AlBaHSi (P3m1) (under biaxial strain of +1% in the (0001) plane) was studied in PET-MAD-S 1.6 (machine-learned potential), where its elastic strain energy equals 1.604 meV/atom and its mean biaxial stress (tension positive) equals 1.204 GPa. CMoNZr (P3m1) (-3% axial strain in the [0001] direction) was studied in r2SCAN, where its a-axis lattice constant equals 3.148 Å, its cell parameter along the c axis equals 5.461 Å, its ρ equals 7.552 g/cm^3, its ⟨d_NN⟩ equals 2.221 Å, its shortest C–neighbor distance in the first coordination shell equals 2.173 Å and its first-shell C bond distance (max.) equals 2.367 Å. NiRu5Ti4 (P4/mmm) was studied in MACE-MPA-0 (machine-learned potential), where its elastic constant C44 equals 88.03 GPa, its isotropic Poisson ratio (VRH) equals 0.316, its longitudinal sound velocity v_l (polycrystalline) equals 6.219 km s⁻¹, its transverse wave speed c_T in a polycrystalline solid equals 3.229 km s⁻¹ and its Debye characteristic temperature from elastic data equals 444.2 K. TiMo3S8 (P-6m2) (-1% biaxial strain in the (0001) plane) was studied in r2SCAN+rVV10 (remark: doubtful: the average over energy may be far from the value at the Fermi level itself, and can even change the other way), where its average DOS within approximately ±0.4 eV of the Fermi level equals 0.112 states/eV per atom. Within PBE, BiO6Pb2Ta (R-3) (+2% axial strain in the [11-20] direction) is found to have a theoretical energy band gap of 1.9 eV. ordered BiSbS1.5Te1.5 (Cm) was studied in PET-OMat-S (machine-learned potential) (remark: doubtful: it relaxed to a cell whose proportions differ from the given one's by over 8%), where its ΔH_f equals -0.2 eV/atom. Within vdW-DF-C09, ordered W0.5Mo0.5O3 (Amm2) is found to have a cell volume per atom of 14 Å3/atom. Within PET-OMAD-S (machine-learned potential), Au2BiCuIn (P3m1) is found to have a lowest ω_opt(Γ) (< 0 if imaginary) of 47.76 cm^-1. GeHf2O6 (C222) (under biaxial strain of -2% in the (100) plane) was studied in PBE, where its cell volume per atom equals 22 Å3/atom. Within PBEsol, a 2D sheet of SbSe4V (uniaxially strained in-plane by -1.6%, normal to a shortest lattice vector) is found to have an average DOS within approximately ±0.2 eV of the Fermi level of 0.498 states/eV per atom, a largest local magnetic moment (spin contribution) of 0.166 μB, an elastic strain energy of 1.206 meV/atom and a σ_2D (uniaxial, tensile positive) of -0.887 N/m. Within LDA, Bi2CoGeO6 (R3) (under biaxial strain of -1.5% in the (0001) plane) is found to have a theoretical energy band gap of 0.0 eV. Within MACE-MPA-0 (machine-learned potential), CaIn2PSb (P63mc) is found to have an elastic constant C44 of 21.60 GPa, an isotropic Poisson ratio (VRH) of 0.296, a longitudinal sound velocity v_l (polycrystalline) of 3.743 km s⁻¹, a transverse wave speed c_T in a polycrystalline solid of 2.015 km s⁻¹ and a Debye characteristic temperature from elastic data of 217.5 K. Within r2SCAN+SOC, Hf2O7Sr3 (I4/mmm) (at the lattice parameters of Sr3Ti2O7) is found to have a hole eff. mass (directional harmonic avg.) of 0.672 m₀. Within PBEsol, ZnSiN2 (R3m) is found to have a theoretical minimum direct band gap of 0.684 eV. Within r2SCAN+D3(BJ), CdPSbSn (R3m) (remark: doubtful: the gap is so narrow that the bands may be inverted) is found to have an electron band mass of 0.04 m₀. NbP (I41md) (+2% uniaxial strain along [001]) was studied in PET-OMat-S+D3(BJ) (machine-learned potential), where its cell volume per atom equals 16 Å3/atom. Within PBE, RhCuAl2 (P4/mmm) is found to have a lowest ω_opt(Γ) (< 0 if imaginary) of 123.6 cm^-1. NV (Fm-3m) (at the lattice parameters of NbN) was studied in LDA, where its magnetic moment per atom equals 0.4 μB per atom. BiH6Sc (Fm-3m) was studied in PBEsol (remark: without LO-TO splitting), where its highest phonon wavenumber at q = 0 (without LO–TO splitting) equals 1658 cm^-1. Within PBE, a 2D sheet of CdSeSnTe is found to have an average in-plane Young's modulus of the sheet of 16.02 N/m. Within r2SCAN, AlSb2Tl (P-4m2) (applied [100]–[001] shear of +1.5%) (remark: doubtful: the gap is so narrow that the bands may be crossed or inverted) is found to have a theoretical minimum direct band gap of 0.017 eV. Within GFN1-xTB (tight binding), ordered Sn0.5Si2.5Ge2C (Cm) (+0.8% axial strain in the [100] direction) is found to have a cell volume per atom of 19 Å3/atom. Within r2SCAN+rVV10, GaAlNAs (Pmm2) is found to have an average DOS within approximately ±0.2 eV of the Fermi level of 0.133 states/eV per atom. A 2D sheet of Se4SnZr (under an in-plane biaxial strain of +1.5%) was studied in HSE06, where its electron affinity χ equals 6.3 eV.